DFT results

r2SCAN meta-GGA run on Hf2SnSi (Pmma) finished: bulk modulus B = 126 GPa
r2SCAN+rVV10 run on orthorhombic YSi (yttrium monosilicide) (No. 63) finished: bulk modulus B = 88 GPa